Computed values

PBEsol gives Na on In's site in zinc-blende InP (space group F-43m) (charge -2) (remark: its small supercell probably lowers the symmetry) a smallest eigenvalue of the on-site force-constant matrix of Na of 4.0 eV/Å², an on-site IFC of Na (intermediate axis) of 4.2 eV/Å² and an on-site force constant of Na along the stiffest direction of 4.3 eV/Å².

HSE06 gives a Na substitutional on Si in β-Si₃N₄ (q = -3) (remark: its small supercell probably lowers the symmetry) a smallest eigenvalue of the on-site force-constant matrix of Na of 9.2 eV/Å², an on-site IFC of Na (intermediate axis) of 12.2 eV/Å² and an on-site force constant of Na along the stiffest direction of 15.6 eV/Å².

PBEsol predicts that a Na substitutional on Sn in rutile SnO₂ (q = -3) has a smallest eigenvalue of the on-site force-constant matrix of Na of 4.9 eV/Å², an on-site IFC of Na (intermediate axis) of 7.7 eV/Å² and an on-site force constant of Na along the stiffest direction of 9.3 eV/Å².

HSE06 predicts that a Na substitutional on Ga in ZnInGaO₄ (space group R3m, rhombohedral) (ordered structure, -2 charge state) (remark: its small supercell probably lowers the symmetry) has a smallest eigenvalue of the on-site force-constant matrix of Na of 7.4 eV/Å², an on-site IFC of Na (intermediate axis) of 8.0 eV/Å² and an on-site force constant of Na along the stiffest direction of 8.1 eV/Å².

HSE06 gives interstitial Na in diamond-cubic Ge (space group Fd3̄m, cubic) (q = +1) a diagonal element of the isotropic on-site force-constant matrix of Na of 6.5 eV/Å².

PBEsol gives a Na substitutional on Al in alpha-Al₂O₃ (q = -2) a smallest eigenvalue of the on-site force-constant matrix of Na of 8.6 eV/Å², an on-site IFC of Na (intermediate axis) of 14.3 eV/Å² and an on-site force constant of Na along the stiffest direction of 14.3 eV/Å².

HSE06 gives Na on Hf's site in monoclinic HfO2 (space group P21/c) (charge -3) a smallest eigenvalue of the on-site force-constant matrix of Na of 5.3 eV/Å², an on-site IFC of Na (intermediate axis) of 7.0 eV/Å² and an on-site force constant of Na along the stiffest direction of 7.7 eV/Å².

HSE06 gives a Na substitutional on Zn in zincite (ZnO) (q = -1) a smallest eigenvalue of the on-site force-constant matrix of Na of 5.9 eV/Å², an on-site IFC of Na (intermediate axis) of 6.8 eV/Å² and an on-site force constant of Na along the stiffest direction of 6.8 eV/Å².

PBEsol gives a Na substitutional on Al in zinc-blende AlP (space group F4̄3m, cubic) (q = -2) (remark: its small supercell probably lowers the symmetry) a smallest eigenvalue of the on-site force-constant matrix of Na of 4.9 eV/Å², an on-site IFC of Na (intermediate axis) of 4.9 eV/Å² and an on-site force constant of Na along the stiffest direction of 5.1 eV/Å².

PBEsol predicts that interstitial Na in zinc-blende SiC (q = +1) has a diagonal element of the isotropic on-site force-constant matrix of Na of 25.8 eV/Å².

HSE06 gives substitutional Na in cubic diamond (C) (q = +1, 2 unpaired spins) (remark: its small supercell probably lowers the symmetry; rough, as its spin state depends on the k-points) a smallest eigenvalue of the on-site force-constant matrix of Na of 16.2 eV/Å², an on-site IFC of Na (intermediate axis) of 17.8 eV/Å² and an on-site force constant of Na along the stiffest direction of 17.9 eV/Å².